{"compound": "CoNi3Si8", "space_group": "P4/mmm", "method": "GFN1-xTB (tight binding)", "volume [Å^3/atom]": 15}